Calculated properties

Crystal; Case; Method; Remark; Result
amorphous Ga-Zn mixed oxide with a molar Ga-to-Zn ratio of 2:1; "O atom (bonded to 2 Ga and 1 Zn; 2.62 Å from the defect) at an O vacancy holding one H (charge +1; as H on metal; the missing O was bonded to 2 Ga and 1 Zn; nearest metals Ga at 1.6 Å, Zn at 2.4 Å, Ga at 2.4 Å, Ga at 3.1 Å and Ga at 3.1 Å)"; LAK on r2SCAN geometries; "such values missed their lab check; a learned potential made the glass"; C_Q(¹⁷O) 5.25 MHz
amorphous In-Ga mixed oxide with a molar In-to-Ga ratio of 1:5; "O atom (bonded to 1 In and 2 Ga; to 2 In and 2 Ga without the defect; 2.34 Å from the defect) at interstitial H (charge +1; as a hydroxyl; nearest metals Ga at 2.4 Å, Ga at 2.5 Å, Ga at 2.9 Å, In at 3.0 Å and Ga at 3.1 Å)"; LAK on r2SCAN geometries; "such values missed their lab check; a learned potential made the glass; includes a lasting rearrangement of the glass"; C_Q(¹⁷O) 3.89 MHz
Ga2O3 in the amorphous state; O atom (bonded to 3 Ga at 1.84 to 1.88 Å), quenched structure 7, no defects; LAK on r2SCAN geometries; "such values missed their lab check; a learned potential made the glass"; C_Q(¹⁷O) 5.36 MHz
amorphous In-Zn mixed oxide with a molar In-to-Zn ratio of 1:2; O atom (bonded to 1 In and 3 Zn at 2.02 to 2.14 Å), quenched structure 3, no defects; r2SCAN with semicore states; "such values missed their lab check; a learned potential made the glass; the sign means little, as η is near 1"; C_Q(¹⁷O) -3.17 MHz
amorphous In-Ga-Zn oxide (In:Ga:Zn = 3:1:1); "O atom (bonded to 2 In and 1 Zn; 2.22 Å from the defect) at an O vacancy (charge +2; the missing O was bonded to 2 In and 2 Zn; nearest metals Zn at 2.1 Å, In at 2.2 Å, In at 2.4 Å, Zn at 3.1 Å and In at 3.8 Å)"; r²SCAN; "such values missed their lab check; a learned potential made the glass"; "C_Q(¹⁷O) 5.78 MHz; EFG asymmetry parameter η 0.45"
amorphous Ga-Zn mixed oxide with a molar Ga-to-Zn ratio of 1:1; O atom (bonded to 1 Ga and 2 Zn at 1.86 to 1.93 Å), quenched structure 4, no defects; r2SCAN with semicore states; "such values missed their lab check; a learned potential made the glass"; C_Q(¹⁷O) 4.80 MHz
amorphous In-Ga-Zn oxide (In:Ga:Zn = 1:1:2); "O atom (bonded to 1 In, 1 Ga and 2 Zn; 2.44 Å from the defect) at interstitial H (charge -1; as H on metal; nearest metals Ga at 1.7 Å, Zn at 2.2 Å, In at 2.2 Å, Zn at 2.8 Å and In at 3.1 Å)"; HSE06 on r2SCAN geometries; "such values missed their lab check; a learned potential made the glass; usually not the lowest form at this charge"; C_Q(¹⁷O) -1.86 MHz
amorphous In-Ga-Zn-O (In:Ga:Zn = 3:1:2); "O atom (bonded to 1 In and 3 Zn; 3.14 Å from the defect) at an O vacancy holding one H (charge -1; as H on metal; the missing O was bonded to 1 In and 2 Zn; nearest metals Zn at 1.8 Å, In at 1.9 Å, Zn at 1.9 Å, In at 3.1 Å and Ga at 3.5 Å)"; LAK on r2SCAN geometries; "such values missed their lab check; a learned potential made the glass; it may ionize in a larger cell; metals trap two of the electrons, and in HSE06 such forms are almost never as stable as charge +1; the sign means little, as η is near 1"; C_Q(¹⁷O) -2.59 MHz
amorphous Ga-Zn oxide (Ga:Zn = 5:1); "O atom (bonded to 1 Ga and 2 Zn; 3.99 Å from the defect) at interstitial H (charge +1; as a hydroxyl; nearest metals Ga at 2.4 Å, Ga at 2.5 Å, Ga at 2.5 Å, Zn at 3.0 Å and Ga at 3.1 Å)"; r²SCAN; "such values missed their lab check; a learned potential made the glass"; "C_Q(¹⁷O) 4.66 MHz; EFG asymmetry parameter η 0.85"
amorphous In-Ga-Zn-O (In:Ga:Zn = 3:2:1); "O atom (bonded to 2 In and 2 Ga; 2.57 Å from the defect) at an O vacancy holding one H (charge +1; as H on metal; the missing O was bonded to 2 In and 1 Ga; nearest metals Ga at 1.8 Å, In at 2.2 Å, In at 2.3 Å, In at 3.6 Å and Ga at 3.7 Å)"; HSE06 on r2SCAN geometries; "such values missed their lab check; a learned potential made the glass"; C_Q(¹⁷O) 1.08 MHz
amorphous In-Ga mixed oxide with a molar In-to-Ga ratio of 1:1; "O atom (bonded to 2 In and 1 Ga; 3.02 Å from the defect) at an O vacancy holding one H (charge -1; as H on metal; the missing O was bonded to 3 In and 1 Ga; nearest metals Ga at 1.5 Å, In at 2.4 Å, In at 2.4 Å, In at 2.5 Å and Ga at 3.6 Å)"; LAK on r2SCAN geometries; "such values missed their lab check; a learned potential made the glass; it may ionize in a larger cell; metals trap two of the electrons, and in HSE06 such forms are almost never as stable as charge +1"; C_Q(¹⁷O) 1.57 MHz
amorphous Ga-Zn oxide (Ga:Zn = 1:2); "O atom (bonded to 1 Ga and 3 Zn; 3.16 Å from the defect) at an O vacancy (charge +2; the missing O was bonded to 1 Ga and 2 Zn; nearest metals Zn at 2.3 Å, Zn at 2.6 Å, Ga at 2.9 Å, Zn at 3.1 Å and Zn at 3.1 Å)"; HSE06 on r2SCAN geometries; "such values missed their lab check; a learned potential made the glass"; C_Q(¹⁷O) -3.50 MHz
amorphous In-Ga-Zn-O (In:Ga:Zn = 1:3:6); "O atom (bonded to 1 Ga and 3 Zn; 3.86 Å from the defect) at interstitial H (charge -1; as H on metal; nearest metals Zn at 1.6 Å, Zn at 1.8 Å, Ga at 2.5 Å, Zn at 3.1 Å and Zn at 3.3 Å)"; r²SCAN; "such values missed their lab check; a learned potential made the glass; usually not the lowest form at this charge"; "C_Q(¹⁷O) -1.83 MHz; EFG asymmetry parameter η 0.80"
amorphous In-Zn mixed oxide with a molar In-to-Zn ratio of 5:1; "O atom (bonded to 2 In and 1 Zn; 2.13 Å from the defect) at interstitial H (charge -1; as a hydroxyl; nearest metals In at 2.7 Å, In at 2.7 Å, In at 2.9 Å, In at 3.3 Å and In at 3.3 Å)"; HSE06 on r2SCAN geometries; "such values missed their lab check; a learned potential made the glass; metals trap two of the electrons, and in HSE06 such forms are almost never as stable as charge +1; includes a lasting rearrangement of the glass"; C_Q(¹⁷O) -4.13 MHz
InGaZnO4 in the amorphous state; "O atom (bonded to 3 In and 1 Ga; to 2 In and 1 Ga without the defect; 3.87 Å from the defect) at an O vacancy holding one H (charge -1; as H on metal; the missing O was bonded to 1 In, 1 Ga and 1 Zn; nearest metals Zn at 1.7 Å, In at 1.9 Å, Ga at 2.3 Å, Ga at 2.6 Å and Ga at 3.1 Å)"; HSE06 on r2SCAN geometries; "such values missed their lab check; a learned potential made the glass; it may ionize in a larger cell; metals trap two of the electrons, and in HSE06 such forms are almost never as stable as charge +1"; C_Q(¹⁷O) 2.27 MHz
amorphous In-Ga-Zn-O (In:Ga:Zn = 5:1:6); O atom (bonded to 1 Ga and 2 Zn at 1.79 to 1.97 Å), quenched structure 6, no defects; r2SCAN with semicore states; "such values missed their lab check; a learned potential made the glass"; C_Q(¹⁷O) 4.33 MHz
amorphous Ga-Zn oxide (Ga:Zn = 1:5); "O atom (bonded to 1 Ga and 3 Zn; 2.81 Å from the defect) at an O vacancy holding one H (charge +1; as H on metal; the missing O was bonded to 1 Ga and 2 Zn; nearest metals Ga at 1.8 Å, Zn at 1.9 Å, Zn at 2.4 Å, Zn at 3.3 Å and Zn at 3.6 Å)"; r²SCAN; "such values missed their lab check; a learned potential made the glass"; "C_Q(¹⁷O) 2.70 MHz; EFG asymmetry parameter η 0.36"
amorphous In-Ga mixed oxide with a molar In-to-Ga ratio of 1:2; "O atom (bonded to 3 Ga; to 4 Ga without the defect; 1.68 Å from the defect) at an O vacancy (charge +2; the missing O was bonded to 3 Ga; nearest metals Ga at 1.9 Å, Ga at 2.2 Å, Ga at 2.6 Å, In at 2.8 Å and Ga at 3.1 Å)"; LAK on r2SCAN geometries; "such values missed their lab check; a learned potential made the glass; includes a lasting rearrangement of the glass"; C_Q(¹⁷O) 5.61 MHz
amorphous In-Zn mixed oxide with a molar In-to-Zn ratio of 1:5; "O atom (bonded to 4 Zn; 3.33 Å from the defect) (the higher in coupling of 2 such) at an O vacancy (charge 0; the missing O was bonded to 1 In and 3 Zn; nearest metals Zn at 1.7 Å, Zn at 1.7 Å, Zn at 1.7 Å, In at 2.5 Å and In at 3.4 Å)"; r²SCAN; "such values missed their lab check; a learned potential made the glass; the sign means little, as η is near 1"; "C_Q(¹⁷O) 1.71 MHz; EFG asymmetry parameter η 0.98"
amorphous In-Ga-Zn oxide (In:Ga:Zn = 2:1:3); "O atom (bonded to 2 In and 1 Ga; to 3 In and 1 Ga without the defect; 3.93 Å from the defect) at an O vacancy holding one H (charge -1; as H on metal; the missing O was bonded to 2 In, 1 Ga and 1 Zn; nearest metals In at 2.0 Å, In at 2.2 Å, Zn at 2.5 Å, Ga at 3.0 Å and Zn at 3.1 Å)"; LAK on r2SCAN geometries; "such values missed their lab check; a learned potential made the glass; metals trap two of the electrons, and in HSE06 such forms are almost never as stable as charge +1"; C_Q(¹⁷O) 3.74 MHz
amorphous In-Ga-Zn oxide (In:Ga:Zn = 10:1:1); "O atom (bonded to 2 In and 1 Ga; 3.47 Å from the defect) at interstitial H (charge -1; as H on metal; nearest metals In at 1.8 Å, Zn at 2.7 Å, In at 2.9 Å, In at 3.3 Å and Ga at 3.3 Å)"; HSE06 on r2SCAN geometries; "such values missed their lab check; a learned potential made the glass; the structure isn't a minimum in HSE06; usually not the lowest form at this charge"; C_Q(¹⁷O) -5.14 MHz
amorphous In-Ga-Zn-O (In:Ga:Zn = 2:1:2); "O atom (bonded to 1 In, 1 Ga and 1 Zn; 3.43 Å from the defect) at interstitial H (charge -1; as H on metal; nearest metals In at 1.8 Å, In at 2.2 Å, Ga at 2.7 Å, Zn at 2.8 Å and Ga at 2.9 Å)"; HSE06 on r2SCAN geometries; "such values missed their lab check; a learned potential made the glass; usually not the lowest form at this charge"; C_Q(¹⁷O) 3.81 MHz
amorphous In-Ga-Zn-O (In:Ga:Zn = 2:1:1); "O atom (bonded to 2 In, 1 Ga and 1 Zn; 3.38 Å from the defect) at interstitial H (charge -1; as H on metal; nearest metals Ga at 1.6 Å, In at 2.6 Å, Ga at 2.7 Å, Zn at 2.7 Å and Ga at 2.8 Å)"; LAK on r2SCAN geometries; "such values missed their lab check; a learned potential made the glass; usually not the lowest form at this charge; the sign means little, as η is near 1"; C_Q(¹⁷O) -2.80 MHz
amorphous In-Ga oxide (In:Ga = 3:1); "O atom (bonded to 1 In and 2 Ga; 3.21 Å from the defect) at an O vacancy (charge 0; the missing O was bonded to 2 In and 2 Ga; nearest metals Ga at 1.7 Å, In at 2.3 Å, Ga at 2.4 Å, In at 2.5 Å and Ga at 3.5 Å)"; LAK on r2SCAN geometries; "such values missed their lab check; a learned potential made the glass; the structure isn't a minimum in HSE06; it may ionize in a larger cell"; C_Q(¹⁷O) 3.41 MHz